DFT results

Within HSE06, a silicon-on-tellurium substitution (Si_Te) in stannite-type CdCu₂GeTe₄ (site fraction 1/16) (remark: doubtful: it includes the strain energy of another functional's geometry) is found to have a substitution energy of 2.7 eV.
Within PBEsol+D3, a neutral nitrogen vacancy (V_N) (next to 3 Si) in tetragonal GeSi₅N₈ in I4̄ (28-atom simulation cell) is found to have a net spin moment of the cell of 1 μB and a largest spin moment on one atom of 0.194 μB.
Within MS-B86bl, a (110)-oriented surface of tetragonal InFeTi₂ in P4/mmm (4.1 Å thin film) (remark: doubtful: it includes the strain energy of another functional's geometry) is found to have a surface energy of 1.6 J/m2.
Within HSE06, the (110) surface of HfTe4 in P4/mcc (18.4 Å film) is found to have a calculated band gap of 0.0 eV.